Computed values

At the DFT (r2SCAN) level, DyOF (R-3m) shows an E(VB) − E(VB−1) of 0.41 eV. At the DFT (r2SCAN) level, ZnNa<sub>6</sub>Cl<sub>8</sub> (Fm-3m) shows an E(VB) − E(VB−1) of 0.00 eV. At the r2SCAN+rVV10 level, CsRbZn2Sb2 (#164) shows an E(VB) − E(VB−1) of 0.00 eV. At the DFT (r2SCAN) level, NdTm3S6 (P21/m) shows an E(VB) − E(VB−1) of 0.33 eV. According to DFT (r2SCAN), Ho3Au3Sb4 (I-43d) has an E(VB) − E(VB−1) of 0.00 eV. According to DFT (r2SCAN), Li3Al2RhO6 (C2/m) has an E(VB) − E(VB−1) of 0.04 eV. At the r2SCAN+rVV10 level, Rb2TeI4 (I4/mmm) shows an E(VB) − E(VB−1) of 0.57 eV. At the DFT (r2SCAN) level, In<sub>2</sub>GeF<sub>6</sub> (P-3m1) shows an E(VB) − E(VB−1) of 0.00 eV. At the r2SCAN+rVV10 level, PrFrSe<sub>4</sub> (P4/nbm) shows an E(VB) − E(VB−1) of 0.66 eV. At the DFT (r2SCAN) level, Cu<sub>2</sub>TmTbO<sub>2</sub>Se<sub>2</sub> (P4mm) shows an E(VB) − E(VB−1) of 0.00 eV. According to r2SCAN+rVV10, SnLaTe<sub>3</sub> (C2/m) has an E(VB) − E(VB−1) of 0.58 eV. At the r2SCAN+rVV10 level, Cd<sub>2</sub>SrRb<sub>3</sub>Br<sub>9</sub> (P-3m1) shows an E(VB) − E(VB−1) of 0.00 eV.